Simulation summary

Task: estimate the r²SCAN result for Sb_W (site 1 of 2) in orthorhombic W3NbSe8 (No. 44) (1-in-6 replacement).
Answer: density of states within about 0.4 eV of the Fermi level 0.205 states/eV per atom

Q: What does r2SCAN+rVV10 give for V_Co^{×} (next to 4 Co, 4 Ir and 4 Ru) in tetragonal Co3IrRu3Ta (No. 115) (cell size N_atoms = 32)?
A: The density of states within about 0.4 eV of the Fermi level is 1.086 states/eV per atom.

Q: What does r²SCAN give for V_Ag^{×} (site 1 of 3) in monoclinic Bi2Ag9Y (No. 12) (cell size N_atoms = 36)?
A: The density of states within about 0.4 eV of the Fermi level is 0.406 states/eV per atom.

Q: What does PBEsol give for monoclinic Zr2Hf3C2N3 (No. 12)?
A: The density of states within about 0.4 eV of the Fermi level is 0.224 states/eV per atom.

Task: estimate the DD-r2SCANH result for monoclinic Zn2CdMg3Te6 (No. 8).
Answer: calculated band gap 2.33 eV

Q: What does PBEsol give for tetragonal CuAgAuPd (No. 99)?
A: The lowest optical phonon at the zone centre (negative if imaginary) is 86.50 cm⁻¹.

Q: What does PBEsol give for tetragonal Al2GeTe (No. 122)?
A: The formation energy is -0.15 eV per atom.

Task: estimate the vdW-DF2 result for monoclinic Tl5Cl3Br2 (No. 12) (remark: doubtful).
Answer: electron effective mass 0.34 electron masses

Q: What does PBEsol give for Pt_In in L12 InAg3 (1-in-8 replacement)?
A: The density of states within about 0.4 eV of the Fermi level is 0.294 states/eV per atom.

Task: estimate the PBEsol result for Cd_Al in rhombohedral AlZnCuBa (No. 160) (1-in-8 replacement).
Answer: density of states within about 0.4 eV of the Fermi level 0.555 states/eV per atom

Task: estimate the MS0 result for orthorhombic MoTa15Si8 (No. 44).
Answer: density of states within about 0.4 eV of the Fermi level 0.592 states/eV per atom

Q: What does HSE06 give for V_Se^{×} (4-fold site) in trigonal CuYSe2 (No. 156) (cell size N_atoms = 36) (remark: doubtful)?
A: The calculated gap between filled and empty levels is 2.179 eV.

Task: estimate the HISS result for V_Se^{×} (site 6 of 6) in trigonal AlGa7Se6S2 (No. 156) (cell size N_atoms = 48).
Answer: calculated widest gap near the Fermi level 1.506 eV and calculated gap between filled and empty levels 1.506 eV

Task: estimate the PBEsol result for a neutral Mo vacancy (site 1 of 5) in Nb3Mo5CN7 (Pm) (32-atom cell).
Answer: density of states within about 0.4 eV of the Fermi level 0.400 states/eV per atom

Q: What does PBEsol give for the (001) surface plane of orthorhombic RuV11 (No. 71) (12.5-Å-thick slab)?
A: The work function is 4.86 eV.

Task: estimate the SOGGA result for the (101) surface plane of tetragonal Zn3Au2Nb (No. 123) (11.1-Å-thick slab).
Answer: work function 4.70 eV

Q: What does r²SCAN give for monoclinic MnLi2TeO6 (No. 5)?
A: The hole mass (harmonic mean over directions) is 3.288 m_e and the largest spin moment on one atom is 2.622 μB.

Q: What does MACE-MPA-0 (machine-learned potential) give for monoclinic HgAgS (No. 12) (remark: doubtful: it relaxed to a cell whose proportions differ from the given one's by over 8%)?
A: The volume is 26.4 Å³ per atom.

Task: estimate the r²SCAN result for the (110) surface of La4YAu5 (P4/mmm) (7.8 Å film).
Answer: surface energy 0.86 J/m²

Q: What does PET-MAD-S 1.6 (machine-learned potential) give for monoclinic Ga8N2As3PSb2 (No. 5)?
A: The volume is 20.1 Å³ per atom.

Task: estimate the r2SCAN+SOC result for V_Ca^{×} in hexagonal Ir3HfCa2 (No. 194) (cell size N_atoms = 36).
Answer: density of states within about 0.4 eV of the Fermi level 0.620 states/eV per atom

Task: estimate the HISS result for MgNbRuAl (F-43m).
Answer: calculated band gap 1.00 eV

Task: estimate the r²SCAN result for V_Ti^{×} (13-fold site) in rhombohedral Ti12Zr6O (No. 166) (cell size N_atoms = 38).
Answer: density of states within about 0.4 eV of the Fermi level 1.096 states/eV per atom

Q: What does r²SCAN give for Zn_W in monoclinic barium tungstate (No. 15) (1-in-4 replacement)?
A: The substitution energy is 11.87 eV.